First-principles data

Zn$_2$SbBr in No. 166 / PBE / incompressibility 53 GPa